Computed values

## At2 Pb1, isolated sheet, two stacked monolayers, same orientation, astatine above deeper-lying astatine
SCAN+rVV10 results
interlayer binding energy of the bilayer: 0.188 J m⁻²

## Ga1 In1 S1 Se2, isolated sheet, bilayer, 0° twist, Se atop In
CHGNet 0.3.0+D3(BJ) (machine-learned potential) results
interlayer binding energy of the bilayer: 0.388 J m⁻²

## Po2Bi2S, sheet, two layers, parallel, Po over S
r2SCAN+D3(BJ) results
interlayer binding energy of the bilayer: 0.352 J m⁻²

## SnAt2, sheet, two layers, parallel, At over Sn
DFT-LDA results
interlayer binding energy of the bilayer: 0.136 J m⁻²

## ordered AgBr<sub>0.5</sub>I<sub>0.5</sub>, isolated sheet, bilayer, 180° twist, I on top of Br
r2SCAN+D3(BJ) results
interlayer binding energy of the bilayer: 0.144 J m⁻²

## F1 I2 La1, isolated sheet, two monolayers in the same orientation, iodine above iodine
rev-vdW-DF2 results
interlayer binding energy of the bilayer: 0.133 J m⁻²

## Mg1 O6 Si2 Sn1, isolated sheet, bilayer, 0° twist, Sn atop Si
r2SCAN+D3(BJ) results
interlayer binding energy of the bilayer: 0.203 J m⁻²

## In1 Sb2 Se1, isolated sheet, bilayer, 180° twist, Sb on top of Se
DFT-LDA results
remark: doubtful
interlayer binding energy of the bilayer: 0.268 J m⁻²